Calculated properties

Q: What does DFT (r2SCAN) give for the MnP-type NiSi(010) / hcp Ti(0001) junction (listed from the bottom up, matched at 1:4 surface cells, strained by up to 2.7%, each crystal's close-packed rows turned from the last one's by 13°) (remark: an idealized interface; the two crystals' first layers interlock; a lower structure may exist)?
A: The interlayer spacing (between the lower NiSi and the upper Ti) is 0.31 Å.

Q: What does LAK on r2SCAN geometries give for a Ga atom (bonded to 4 O at 1.85 to 1.89 Å) in amorphous Ga-Zn mixed oxide with a molar Ga-to-Zn ratio of 2:1 (non-defective cell, melt-quench realization 6) (remark: such values missed their lab check; a learned potential made the glass)?
A: The ⁷¹Ga C_Q is 12.9 MHz.

Task: estimate the HSE06 on r2SCAN geometries result for a recoiling Ga atom in GaSb [F-43m] (bonded to 4 Sb, 144-atom cell at 0 K, kicked about 3° off [100], 53° from pointing at a bonded neighbour, on a line that passes 2.0 Å from the Sb atom 4.7 Å ahead, one trajectory after a recoil of 13.1 eV) (remark: not checked against measurements).
Answer: highest potential energy of any trajectory frame, referenced to the ideal crystal 11.84 eV

Task: estimate the r2SCAN ΔSCF on r2SCAN+rVV10 geometries result for a C atom (bonded to 3 H and C; one of 2 alike) of intact adsorbed iPrOH on bare (110) face of InP (adsorbed at a surface density of 0.68 × 10¹⁴ per cm²) (remark: not checked against measurements).
Answer: core-level C 1s binding-energy shift relative to C bonded to 3 H and C in gaseous iPrOH, a mean over 2 such atoms -0.65 eV, initial-state part of the C 1s shift (relative to C bonded to 3 H and C in gaseous iPrOH, a mean over 2 such atoms) 0.85 eV and final-state (screening) part of the C 1s shift (relative to C bonded to 3 H and C in gaseous iPrOH, a mean over 2 such atoms) -1.50 eV

Q: What does DFT (PBEsol) give for orthorhombic Ca2Pt2Cd [Immm] (remark: not checked against measurements)?
A: The squared Drude plasma frequency (ħω_p)² along a is 31.8 eV², the b-axis Drude plasma energy squared is 25.7 eV² and the square of the intraband plasma energy along the c axis is 17.8 eV².

Task: estimate the hybrid DFT (HSE06) result for a defect pair of a P substitutional on Si and a vanadium substitutional on Si in 4H-SiC (4H polytype, charge +1, spin 1/2, on the quasi-cubic site of Si and the quasi-cubic site of Si, about C1 symmetry, nucleus: C with 3 Si at 1.87 to 1.89 Å and 1 V at 1.95 Å, 1.95 Å from the atom with the most spin).
Answer: A_iso(¹³C) -19.2 MHz, dipolar part of the ¹³C hyperfine interaction, (A∥ − A_iso)/2 1.02 MHz, spin density integrated over the atom's Voronoi cell -0.024 electrons, s contribution to the site's PAW-sphere spin magnetisation -0.003 electrons and p-projected spin magnetization within the atom's PAW sphere -0.023 electrons

Q: What does CCSD(T)//PBE0-D3(BJ) give for the gas-phase reaction Co(OAc)2 → Co(OAc) + OAc (remark: not checked against measurements; the program warned about an electronic state)?
A: The enthalpy of bond dissociation at 298 K is 517.6 kJ mol⁻¹.

Task: estimate the r2SCAN+rVV10//rev-vdW-DF2 result for the reaction Rh(acac)(CO)2* → Rh(CH3C(O)CHC(CH2)O)(CO)2* + H* on Rh(100) (acac: acetylacetonate) (remark: the same calculation in rev-vdW-DF2 missed its lab check).
Answer: activation energy (E_a) relative to the adsorbed reactant state 0.51 eV and transition-state energy relative to the gas-phase reactant -4.37 eV

Q: What does r2SCAN with semicore states give for an O atom (bonded to 2 In and 1 Zn at 2.01 to 2.08 Å) in In-Ga-Zn oxide (amorphous, 3:1:1 metal atomic ratio) (non-defective cell, melt-quench realization 5) (remark: such values missed their lab check; a learned potential made the glass)?
A: The C_Q (e²qQ/h) of ¹⁷O is 6.14 MHz.

Q: What does r2SCAN+rVV10//rev-vdW-DF2 give for the MoO2Br2* → MoOBr2* + O* step on Si-terminated t-MoSi2(112) at a CH3 precoverage of 6.5 nm⁻² (surface cell area 1.24 nm²) (remark: the same calculation in rev-vdW-DF2 missed its lab check on clean surfaces' barriers; the surface itself rearranges; the layer rearranges into a higher form than its reference, and a lower one may exist; it may split as it lands; the layer has a lower arrangement that the search missed; the saddle has no imaginary mode on a rigid slab; may include a further rebuilding of the surface)?
A: The activation energy (E_a) relative to the adsorbed reactant state is 0.21 eV.

Q: What does hybrid DFT (HSE06) give for Hf(Mg) in cubic MgO [Fm-3m] (charge +1, spin 1/2, about D4h symmetry)?
A: The summed spin population Σρ(Hf) is 0.64 electrons, the summed spin population Σρ(Mg) is 0.07 electrons and the summed spin population Σρ(O) is 0.29 electrons.

Q: What does BEEF-vdW on rev-vdW-DF2 geometries give for an ordered monolayer of the phosphonic acid C11H26NO3P (R-PO(OH)2 → RPO3H* + ½ H2, R = 11-aminoundecyl) on clean (110) facet of NiAl (remark: this kind of calculation missed its lab check)?
A: The packing density with the lower energy per molecule (3.46 vs. 4.33) is 4.33 molecules/nm².

Task: estimate the rev-vdW-DF2 result for the reaction cyclo[CCHCHCHCH]* → cyclo[CCCHCHCH]* + H* on Mo/N-terminated β-Mo2N(001) (remark: this method missed its lab check).
Answer: activation energy (E_a) relative to the adsorbed reactant state 0.56 eV

Q: What does DFT (r2SCAN) give for tetragonal Mo5Si3 [I4/mcm] (W5Si3 structure, sheared on the (110) plane in the [001] direction, all other stresses zero)?
A: The linear-elastic shear modulus is 115 GPa.

Task: estimate the r2SCAN+rVV10//rev-vdW-DF2 result for gaseous Cd2Br4 in the saturated vapor over solid CdBr2 (layered structure, space group P63mc, 2 formula units per primitive cell) (remark: the same calculation in rev-vdW-DF2 missed its lab check on differences between like compounds; melting and decomposition are ignored).
Answer: equilibrium mole fraction at the temperature corresponding to a vapor pressure of 1 mmHg 0.0069

Q: What does r2SCAN-D4//ωB97X-D3(BJ) give for the gas-phase oxidative addition Ru(CH2CHCHCH2)(CO)2 + CH4 → RuH(CH2CHCHCH2)(CH3)(CO)2 (remark: the same calculation in ωB97M-V missed its lab check on activation energies)?
A: The enthalpy of the singlet transition state for step 1 of 2 relative to the separated reactants at 298 K is 43.1 kJ mol⁻¹.